Q: What does ωB97M-V//ωB97X-D3(BJ) give for the reactant complex of the gas-phase ligand exchange SiHCl(CH3)2 + Al(CH3)3 → SiH(CH3)3 + Al(CH3)2Cl (singlet) (remark: not checked against measurements)?
A: The enthalpy relative to the separated reactants at 298 K is -33.9 kJ/mol.

Task: estimate the ωB97M-V//ωB97X-D3(BJ) result for the product complex of the gas-phase protolysis Pt(CH3)3Cp + N2H4 → Pt(NH2NH)(CH3)3 + CpH (singlet) (remark: not checked against measurements).
Answer: enthalpy relative to the separated reactants at 298 K 65.8 kJ/mol

Task: estimate the PW6B95-D3(BJ)//ωB97X-D3(BJ) result for the exit-channel complex of the gas-phase NbBr₅ + Si₂Cl₆ → Nb(SiCl₃)Br₄ + SiBrCl₃ silylation (singlet) (remark: not checked against measurements).
Answer: enthalpy relative to the separated reactants at 298 K -20.6 kJ/mol

Task: estimate the r2SCAN-D4//ωB97X-D3(BJ) result for the reactant complex of the gas-phase protolysis GaF3 + CH3CH2OH → Ga(CH3CH2O)F2 + HF (singlet) (remark: not checked against measurements).
Answer: enthalpy relative to the separated reactants at 298 K -132.0 kJ/mol

Task: estimate the ωB97M-V//ωB97X-D3(BJ) result for the exit-channel complex of the gas-phase Ga(CH₃)₃ + Si₂Cl₆ → Ga(SiCl₃)(CH₃)₂ + SiCl₃CH₃ silylation (singlet) (remark: not checked against measurements).
Answer: enthalpy relative to the separated reactants at 298 K -93.1 kJ/mol

Q: What does ωB97M-V//ωB97X-D3(BJ) give for the product complex of the gas-phase ligand exchange Ir(acac)(cod) + TiCl4 → Ir(cod)Cl + Ti(acac)Cl3 (singlet; acac: acetylacetonate, cod: 1,5-cyclooctadiene) (remark: not checked against measurements)?
A: The enthalpy relative to the separated reactants at 298 K is -115.4 kJ/mol.

Q: What does r2SCAN-D4//ωB97X-D3(BJ) give for the product-side complex on the gas-phase ligand-exchange pathway from Rh(CH₃)F₅ + Al(CH₃)₃ to Rh(CH₃)₂F₄ + Al(CH₃)₂F (quartet) (remark: not checked against measurements; a species has a lower, rearranged form; a species is a high-lying quartet, not what would really form)?
A: The enthalpy relative to the separated reactants at 298 K is -487.6 kJ/mol.

Q: What does r2SCAN-D4//ωB97X-D3(BJ) give for the reactant complex of the gas-phase protolysis Ti(CH3CH(CH3)O)4 + HI → Ti(CH3CH(CH3)O)3I + CH3CH(CH3)OH (singlet) (remark: not checked against measurements)?
A: The enthalpy relative to the separated reactants at 298 K is -39.2 kJ/mol.